Computed values

Crystal & System & Theory & Remark & Stable charge state across the band gap of monolayer WS2 [e] \\
\hline
near-interface V_O, amorphous HfO2 on 1L WS2 & 1.1 Å from interface 1 in a-HfO2, coordinated by 2 Hf & HSE06+D3(BJ) & one site in one model; shallow levels aren't counted; the defect moves or rebonds away from this site; a lower structure may be missing & 2 \\